- Rb2Pa(IO3)6 in R-3: r2SCAN I–O nearest-neighbor distance 1.80 Å, Pa–O nearest-neighbor distance 2.26 Å, Rb–O nearest-neighbor distance 3.00 Å
- orthorhombic Al2Mg8Zn in No. 71: r2SCAN bare Drude plasma energy 5.77 eV, minimum unscreened plasma energy over polarizations 5.51 eV, lowest plasmon frequency 11.83 eV, −ε′/ε″ (633 nm) 1.1, solar absorptance αs (opaque) 21 %, fraction of daylight transmitted by a 10-nm-thick film 12 %
- K3ZnBr5 in I4/mcm: r2SCAN+rVV10 formation energy per atom -1.68 eV/atom
- orthorhombic CuRuZr4 in No. 65: r2SCAN interband contribution to ε2 at 0.5 eV 64, interband contribution to ε2 at 0.75 eV 57, interband contribution to ε2 at 1 eV 47, interband contribution to ε2 at 1.25 eV 47, interband contribution to ε2 at 1.5 eV 35, interband contribution to ε2 at 2 eV 26
- monoclinic InScSn in No. 14: r2SCAN bare Drude plasma energy 3.27 eV, minimum unscreened plasma energy over polarizations 2.97 eV, lowest plasmon frequency 13.27 eV, −ε′/ε″ (633 nm) 0.08, solar absorptance αs (opaque) 37 %, fraction of daylight transmitted by a 10-nm-thick film 15 %
- triclinic BaCaCo2F8 in No. 2: HSE06 computed direct band gap 5.45 eV
- cubic As4Ge3 in No. 215: r2SCAN mean Bader effective charge QB of Ge 0.41 e, mean Bader effective charge QB of As -0.31 e
- cubic Pd6SnY12 in No. 204: r2SCAN G 24.3 GPa, Young's modulus E 64.6 GPa, Poisson coefficient 0.33, density 6.10 g/cc, bulk modulus (K) 63.7 GPa, Ranganathan–Ostoja-Starzewski anisotropy index 0.16
- trigonal AcO6RuZr in No. 149: r2SCAN Ru–O nearest-neighbor distance 1.96 Å, Zr–O nearest-neighbor distance 2.09 Å, Ac–O nearest-neighbor distance 2.53 Å
- hexagonal CuSb2Sc6 in No. 189: r2SCAN absorptive part ε2 of the interband dielectric function averaged from 800 to 2500 nm 24
- orthorhombic F3Na2O4SSb in No. 64: r2SCAN ratio of bulk to shear moduli (K/G) 2.32, longitudinal speed of sound 4.00 km/s, shear-wave speed cs 2.09 km/s, mean sound velocity vm 2.34 km/s, TD 292 K, minimum lattice contribution to the thermal conductivity 0.80 W/m-K
- monoclinic Ga2Na3O6Rh in No. 12: HSE06 computed bandgap energy 4.26 eV
- monoclinic LaPaRb2Se4 in No. 10: r2SCAN+rVV10 g(EF) 0.39 per eV per atom
- monoclinic Cu2S3Ti in No. 12: r2SCAN electron band mass 1.30 m₀
- rhombohedral ISSm in No. 166: r2SCAN+rVV10 mean Bader atomic volume of samarium 18.6 Å³, mean Bader atomic volume of sulfur 28.8 Å³, mean Bader atomic volume of iodine 50.1 Å³
- tetragonal As2BaTi2 in No. 139: r2SCAN lightness (L*) 64, color coordinate a* -2, color parameter b* -1, C*ab 2
- tetragonal AlMn2Ni in No. 119: r2SCAN reflectance at 450 nm 54 %, reflectance at 550 nm 49 %, reflectance at 633 nm 51 %, reflectance at 650 nm 52 %
- rhombohedral LaNd3O6 in No. 148: r2SCAN (remark: 4f levels left out) hull distance 35 meV atom⁻¹, density 6.30 g/cc
- tetragonal MoO12Sb4 in No. 139: r2SCAN+U mean Bader effective charge QB of Mo 2.37 e, mean Bader effective charge QB of Sb 3.16 e, mean Bader effective charge QB of O -1.25 e
- La6IrP2S3 in C2/m: r2SCAN+rVV10 mean Bader atomic volume of lanthanum 22.2 Å³, mean Bader atomic volume of iridium 32.8 Å³, mean Bader atomic volume of phosphorus 31.2 Å³, mean Bader atomic volume of sulfur 29.4 Å³
- ScZnGaSn in Pmmm: r2SCAN ωp 6.44 eV, Fermi velocity vF (rms) 8.52 ×10⁵ m/s, product of resistivity and mean free path 10.9 ×10⁻¹⁶ Ω m², ħω_p,min 6.06 eV, Drude plasma energy (maximum over directions) 6.73 eV, figure of merit ρλ along the optimal transport axis 9.97 ×10⁻¹⁶ Ω m²
- monoclinic Ag3Cr2MnSe6 in No. 12: r2SCAN elastic constant C11 117 GPa, elastic constant C12 48.6 GPa, elastic constant C13 57.6 GPa, elastic constant C22 117 GPa, elastic constant C23 60.1 GPa, elastic constant C33 101 GPa
- monoclinic HfOsTi4 in No. 12: r2SCAN maximum ρλ over the transport axes 23.9 ×10⁻¹⁶ Ω m²
- tetragonal Al2La2Sc in No. 127: r2SCAN ωp 2.52 eV, Fermi velocity vF (rms) 2.51 ×10⁵ m/s, product of resistivity and mean free path 21.0 ×10⁻¹⁶ Ω m², ħω_p,min 2.39 eV, Drude plasma energy (maximum over directions) 2.76 eV, figure of merit ρλ along the optimal transport axis 17.7 ×10⁻¹⁶ Ω m²